DFT results

compound & space group & case & measured & theory & remark & result \\
\hline
GeSi$_{5}$ & P3m1 & (11$\bar{2}$0) surface plane, 5.9 Å layer with hydrogen surface passivation & - & HSE06@PBE & - & ionization potential 5.24 eV \\
Li6VBr7Cl & I4mm & - & - & DFT (LDA) & - & formation energy -1.67 eV per atom \\
Cr2I2ClBr3 & - & sheet & - & DFT (LDA) & - & theoretical band gap 1.27 eV \\
α-cristobalite GeO$_{2}$ & - & (001) surface plane, 7.3 Å thick layer & - & PET-OMAD-S+D3(BJ) (machine-learned potential) & - & surface energy 1.71 J/m² \\
Y$_{4}$HfTi$_{2}$SnO$_{14}$ & C2/m & - & - & MACE-MPA-0 (machine-learned potential) & - & bulk modulus 190 GPa \\
RbBa2PCl2 & P-6m2 & (11-20) surface, 6.7 Å film & - & DFT-PBE & - & theoretical band gap 0.39 eV \\
VMnC & I$\bar{4}$m2 & (100) surface plane, 3.9 Å thick layer & - & PW91 & doubtful & density of states within about 0.2 eV of the Fermi level 1.115 states/eV per atom \\
HfZrTi$_{2}$O$_{8}$ & P2 & neutral H at an interstitial site (H$_{i}$), calculated in a cell of 36 atoms & - & DFT-r2SCAN & doubtful & net spin moment of the cell 0.477 μB; largest spin moment on one atom 0.091 μB \\
alpha-GeTe & - & (11$\bar{2}$0) surface plane, 6.2 Å thick layer & - & PET-MAD-S 1.6 (machine-learned potential) & - & surface energy 0.45 J/m² \\
TiCu2 & Cmcm & - & - & EAM (force field) & doubtful: it relaxed to a cell whose proportions differ from the given one's by over 8% & volume 13.9 Å³ per atom \\
NiAs-type MoN & P63/mmc & (10-10) surface, 10.0 Å film & - & DFT-PBE & - & density of states within about 0.2 eV of the Fermi level 0.736 states/eV per atom \\
PdZnAl & F$\bar{4}$3m & (110) surface plane, 10.4 Å thick layer & - & DFT-PBEsol & - & mean distance to the nearest neighbour 2.496 Å; distance between the film's outermost nuclei 8.474 Å; shortest distance between two atoms 2.475 Å \\
ordered Cd$_{0.5}$Zn$_{0.5}$Se & R3m & neutral Zn vacancy (VZn), 28-atom supercell, referenced to the pure elements & - & DFT-r2SCAN & - & formation energy 3.69 eV \\
W$_{4}$S$_{3}$O$_{5}$ & - & sheet & - & DFT-r2SCAN & doubtful & ionization potential 5.41 eV \\
PtPdTe$_{2}$S$_{2}$ & Pm & - & - & DFT (LDA) & - & density of states within about 0.4 eV of the Fermi level 0.361 states/eV per atom \\
CoFe & Pm$\bar{3}$m & - & ordered moment 3.05 μB (ordered CsCl type, for Fe, approximate) & DFT-PBE & - & largest spin moment on one atom 2.746 μB \\
simple cubic Ge & Pm-3m & (001) surface, 10.8 Å film & - & DFT-r2SCAN & - & density of states within about 0.2 eV of the Fermi level 0.446 states/eV per atom \\
HfTaSe$_{4}$ & P$\bar{3}$m1 & As at the Se position (AsSe) (next to 3 Hf), 1 of 16 replaced & - & PET-OMat-S (machine-learned potential) & doubtful: it includes the strain energy of another functional's geometry & substitution energy 1.89 eV \\
ordered ZnSe$_{0.5}$Te$_{0.5}$ & P3m1 & - & - & PW91 & - & volume 27.1 Å³ per atom \\
Cd2ZnS3 & I-4m2 & (100) surface, 8.1 Å film & - & Stillinger-Weber (force field) & - & surface energy 0.99 J/m² \\
MgAgSb & F-43m & S substituting for Sb, 1 in 8 & - & DFT-r2SCAN & - & density of states within about 0.4 eV of the Fermi level 0.147 states/eV per atom \\
Nowotny–Juza LiZnN & - & (110) surface plane, 5.2 Å thick layer & - & RPBE+D3 & doubtful: it includes the strain energy of another functional's geometry & surface energy 1.55 J/m² \\
Y2GeI2 & R-3m & sheet, 3 layers & - & PBE+D3(BJ) & - & cleavage energy 0.26 J/m² \\
MoSTe & - & neutral Te vacancy (VTe) in a sheet, calculated in a cell of 36 atoms & - & DFT-PBE & doubtful & electron affinity 3.82 eV \\
Cr$_{2}$CO & P$\bar{6}$m2 & (11$\bar{2}$0) surface plane, 6.8 Å thick layer & - & DFT-PBE & doubtful & work function 4.32 eV \\
PtCu$_{4}$ & R$\bar{3}$m & (10$\bar{1}$1) surface plane, 9.1 Å thick layer & - & revPBE & doubtful: it includes the strain energy of another functional's geometry & surface energy 1.70 J/m² \\
Cd$_{3}$S$_{2}$Se & Cm & - & - & SCAN & doubtful: it includes the strain energy of another functional's geometry & formation energy -0.74 eV per atom \\
CdAl2S2O2 & Imma & - & - & DFT-PBEsol & - & formation energy -1.57 eV per atom \\
HgTe & - & (110) film, roughly 7 Å in thickness, outermost Te sites occupied by S & - & DFT-PBEsol & - & theoretical smallest direct gap 0.324 eV \\
Ga2AlP2As & P3m1 & (11-20) surface, 3.9 Å film & - & DFT-PBE & - & ionization potential 5.64 eV \\
rock salt HfC & - & - & a = 4.64 Å, density 12.67 g/cm³ (rock salt, theoretical density) & DFT-PBE & - & lattice constant a 4.651 Å; density 12.57 g/cm³; mean distance to the nearest neighbour 2.326 Å; shortest distance between two atoms 2.326 Å \\
PdPb2Sn2 & P2/c & - & - & DFT-PBE & - & lattice constant a 6.772 Å; lattice constant b 6.659 Å; lattice constant c 6.692 Å; density 9.384 g/cm³; mean distance to the nearest neighbour 2.863 Å; β of the conventional cell 117.2 ° \\